* freestanding HfO$_2$ membrane with (001) faces and 2 cation layers, derived from the tetragonal P42/nmc polymorph, indexed on a 3.6 × 3.6 × 5.2 Å cell, bare, held to its symmetry: LDA on r2SCAN+rVV10 geometries (remark: not checked against measurements) ΔE$_{bulk}$ of the parent phase relative to the m-phase (P21/c) 114.6 meV per cation
* freestanding Hf$_{0.5}$Zr$_{0.5}$O$_2$ membrane with (011) faces and 8 cation layers, derived from the polar oIII polymorph (Pca2_1), polar axis c, Hf and Zr in alternate planes, with 2 × (F⁻ added on the positive face and O replaced by F on the negative face) per 37 Å² cell, faces named by its polarization as cut: r2SCAN+rVV10 (remark: not checked against measurements) ΔE$_{bulk}$ of the parent phase relative to the m-phase (P21/c) 38.7 meV per cation
* freestanding ZrO$_2$ membrane with (011) faces and 8 cation layers, derived from the polar oIII polymorph (Pca2_1), polar axis c, with 1 HCl taken up on each face per 38 Å² cell: PBEsol on r2SCAN+rVV10 geometries (remark: not checked against measurements) ΔE$_{bulk}$ of the parent phase relative to the m-phase (P21/c) 52.3 meV per cation